crystal, space group, method, volume per atom [Å³/atom]
CdBe₃S₄, P4̄3m, r²SCAN, 17.0
Bi₂AlSe₄, Pbam, SG4, 24.7